DFT results

r²SCAN+SOC predicts that a neutral missing Te atom (v_{Te}) (next to 1 Cd and 3 Zn) in ordered Cd0.5Zn0.5S0.625Te0.375 (space group P3m1, #156) (48-atom supercell, referenced to the pure elements) (remark: doubtful: it includes the strain energy of another functional's geometry) has a formation energy of 3.21 eV.

r²SCAN+rVV10 gives a neutral Ge interstitial in CoGeTe (space group Pbca) (24-atom cell, from the pure elements) a formation energy of 3.78 eV.

HSE06+D3(BJ) predicts that a neutral V vacancy (site 1 of 2) in W2V2S7Se (space group Cm) (24-atom cell, from the pure elements) (remark: doubtful: it includes the strain energy of another functional's geometry) has a formation energy of 5.70 eV.

OFR2 predicts that a neutral N interstitial in Mn6CN2 (space group P-31m) (27-atom cell, from the pure elements) (remark: doubtful: it includes the strain energy of another functional's geometry) has a formation energy of -0.10 eV.

r²SCAN-L gives a neutral missing Nb atom (v_{Nb}) (site 2 of 6) in Nb3Te5 (space group P1, #1) (32-atom host supercell, Te-rich regime) (remark: doubtful: it includes the strain energy of another functional's geometry) a formation energy of -1.70 eV.

SevenNet-l3i5 (machine-learned potential) predicts that a neutral Cu antisite on the Co site (Cu_{Co}) in CuAgCo (space group C2/m, #12) (36-atom supercell, referenced to the pure elements) has a formation energy of -0.26 eV.

DFT-PBEsol predicts that a neutral Sr interstitial in BaSr2Sc2O6 (space group I4/mmm) (33-atom cell, from the pure elements) has a formation energy of 4.38 eV.

r²SCAN+SOC predicts that a neutral Se antisite on the Cu site (Se_{Cu}) in a sheet of Cu2Sb2Se5 (36-atom supercell, referenced to the pure elements) (remark: doubtful: it includes the strain energy of another functional's geometry) has a formation energy of 0.93 eV.

hybrid DFT (HSE06) predicts that a neutral Bi antisite on the Y site (Bi_{Y}) in Bi3Y4 (space group I-43d, #220) (28-atom host supercell, Y-rich regime) (remark: doubtful: it includes the strain energy of another functional's geometry) has a formation energy of 3.48 eV.

DFT-PBEsol gives a neutral missing Y atom (v_{Y}) in SnAl3IrY3Ge (space group P3, #143) (27-atom supercell, referenced to the pure elements) a formation energy of 3.23 eV.

DFT (r2SCAN) predicts that a neutral H interstitial in TaNb2 (space group Cmmm) (24-atom cell, Ta-rich) has a formation energy of -0.50 eV.

DFT (r2SCAN) predicts that a neutral O interstitial in PtPd5Ag4 (space group P4/mmm) (40-atom cell, from the pure elements) has a formation energy of 1.13 eV.

MACE-MPA-0 (machine-learned potential) gives a neutral missing Nb atom (v_{Nb}) in Co8Nb2TaTi (space group P-4m2, #115) (24-atom supercell, referenced to the pure elements) a formation energy of 2.81 eV.

PET-OMat-S (machine-learned potential) gives a neutral missing Ta atom (Va_{Ta}) in Fe3VTa2 (space group P6_3/mmc, #194) (36-atom supercell, referenced to the pure elements) a formation energy of 3.18 eV.

optB88-vdW predicts that a neutral La interstitial in La10Sn4O3 (space group I4/mmm) (34-atom cell, from the pure elements) (remark: doubtful: it includes the strain energy of another functional's geometry) has a formation energy of 0.68 eV.

DFT (r2SCAN) gives a neutral Al antisite on the Ga site (Al_{Ga}) (site 3 of 4) in AlGa2N3 (space group Pm, #6) (24-atom supercell, referenced to the pure elements) a formation energy of -1.93 eV.